DFT results

Fe4Al9 (space group P4/mmm) by r2SCAN → largest local moment 2.29 μ_B, magnetization 0.00 T, abs((N_↑ − N_↓)/(N_↑ + N_↓)) at E_F 0.00 %, energy by which FM order is favored over the best competing order -61 meV per magnetic atom